{"formula": "PF2O adsorbed on Pt(111)", "xc": "rev-vdW-DF2", "smallest bond length between O of the adsorbate and Pt of the surface [Å]": 2.19, "smallest bond length between P of the adsorbate and Pt of the surface [Å]": 2.20, "r(O–P) within the adsorbate [Å]": 1.53, "r(P–F) within the adsorbate [Å]": 1.57}